First-principles data

CuAu₃Ag₈ in C2/m, #12
functional: EAM (force field)
remark: doubtful: the cell and its end members may not have kept one structure
energy of mixing from AuAg2 and CuAg2 in the Immm structure: -4.544 meV/atom